{"formula": "H atom elimination from CF₃CHO upon gas-phase electron capture to leave the CF₃CO⁻ anion", "case": "parent molecule: trifluoroacetaldehyde", "xc": "B2GP-PLYP-D3(BJ)//ωB97X-D3(BJ)", "remark": "not checked against measurements", "thermochemical threshold at 0 K [eV]": 2.36}
{"formula": "reaction BHCl₂(g) + e⁻ → BHCl⁺(g) + Cl(g) + 2e⁻", "xc": "ωB97M-V//ωB97X-D3(BJ)", "remark": "not checked against measurements", "thermochemical threshold at 0 K [eV]": 12.73}